Computed values

[r2SCAN meta-GGA] Ag16Mg8ScGa7F56 (C2/m): calculated band gap = 2.25 eV
[r2SCAN meta-GGA] hexagonal yttrium tin nitride (Y3SnN2) (P6_3/mmc): cell volume per atom = 18.7 Å³ per atom
[r²SCAN+rVV10] rhombohedral sodium holmium telluride (NaHoTe2) (R-3m), (10-17) surface plane: surface energy γ = 0.49 J m-2
[r2SCAN meta-GGA] YBi15O24 (Pm), neutral O vacancy, O-rich: defect formation enthalpy ΔHf = 2.92 eV
[r2SCAN meta-GGA] C14 Laves phase NbFe2 (P63/mmc): K0 = 174 GPa
[r2SCAN meta-GGA] CdIn4Sb4Se (R3m), (10-11) surface: surface energy γ = 0.53 J m-2
[r2SCAN meta-GGA] hexagonal divanadium nitride, neutral N monovacancy (v_N): vacancy-induced Δμ_tot = 0.00 Bohr magnetons
[r²SCAN+U] Ca12Fe4GaAl3Zr8Si4O48 (C2): density = 4.13 g/cm3, E_hull (compound itself excluded from the hull) = -4 meV per atom